{"formula": "Sn2Cd3Se2Te3", "sg": "C2/m", "xc": "r2SCAN", "K0 [GPa]": 41}
{"formula": "Sb2S7", "sg": "P-1", "case": "-3% biaxial strain in the (001) plane, other dimensions held", "xc": "PBE0", "theoretical E_gap [eV]": 2.63}
{"formula": "Mn4N", "sg": "Pm-3m", "case": "-0.8% uniaxial strain along [111]", "experimental value": "unstrained Mn4N (Pm-3m): density = 6.789 g/cm³ (X-ray density); unstrained Mn4N (ε, cubic perovskite type, Pm-3m): a = 3.872 Å (293 K, X-ray diffraction)", "xc": "PBEsol", "remark": "doubtful", "lattice parameter along the a axis [Å]": 3.685, "crystallographic density Dx [g/cc]": 7.760, "mean nearest-neighbour distance [Å]": 1.993, "minimum first-shell distance around Mn [Å]": 1.842, "longest Mn bond length in the first coordination shell [Å]": 2.614, "avg. transverse strain εT [%]": 0.219}
{"formula": "GeSb4STe6", "sg": "P-3m1", "xc": "r2SCAN+rVV10", "V/N [Å3/atom]": 30.5}
{"formula": "Rh3Ni3Cu2Al8 intermetallic", "sg": "P4/mmm", "xc": "r2SCAN", "formation energy [eV/atom]": -0.73}
{"formula": "Sb4Al3PAs6", "sg": "R3m", "xc": "r2SCAN-L", "remark": "doubtful: it includes the strain energy of another functional's geometry", "formation energy [eV/atom]": -0.10}
{"formula": "Sc3ZnC", "sg": "Cmcm", "case": "on the lattice of Sc3ZnO", "xc": "vdW-DF2", "density of states N(E) averaged over approximately EF ± 0.2 eV [states/eV per atom]": 1.168}
{"formula": "oP10-FeB4", "case": "[010] axis strained uniaxially by +3%", "xc": "r2SCAN", "longest Fe bond length in the first coordination shell [Å]": 2.216, "avg. transverse strain εT [%]": -0.758}
{"formula": "Ti4MoSi3 (titanium molybdenum silicide)", "sg": "Cmmm", "case": "at 2 GPa", "xc": "r2SCAN", "V/N [Å3/atom]": 14.6}
{"formula": "BaTi2HfO6", "sg": "P4/mmm", "xc": "LAK", "density of states N(E) averaged over approximately EF ± 0.2 eV [states/eV per atom]": 0.488}
{"formula": "C22H12S2", "sg": "P21", "case": "at 4 GPa", "xc": "M06-SX", "theoretical Eg (direct) [eV]": 2.107}
{"formula": "HoKSe2 (holmium potassium selenide)", "sg": "R-3m", "xc": "PBEsol", "V/N [Å3/atom]": 28.0}